DFT results

aqueous cleavage of the Si-O bond of Si(CH=CH2)(CH3)2-OSiH3 (a cluster model of a silylated oxide or low-k film) by OH⁻, 1 M etchant, 3 more waters treated explicitly, associative channel by ωB97M-V/C-PCM//B3LYP-D4 (remark: this method missed its lab check; the change with temperature is unreliable) -> common logarithm of the transition-state theory (TST) rate per bond per second in 1 molar etchant at 80 °C 1.8
P-on-Si substitution at the tetragonal-MoSi2(110)/Ti(0001) coincidence interface, solute coverage 1 atom per 0.71 nm², 4:9 coincidence cell, 0.1° rotation, Ti strained 2.8% and 2.5% by RPBE (remark: the same calculation in r2SCAN missed its lab check; an idealized interface, with no sites tried inside the Ti; a lower structure may exist; a lower, rearranged form isn't counted; the conductor would break within itself first) -> ΔW_sep per solute atom (Rice-Wang), solute on the Ti fracture surface, negative for embrittlement -0.52 eV